First-principles data

[r2SCAN] orthorhombic Hg7Pd3 in Immm, No. 71: mean atomic volume = 22.2 A^3/atom
[r2SCAN] cubic LiPd3 in Pm-3m, No. 221: mean atomic volume = 14.2 A^3/atom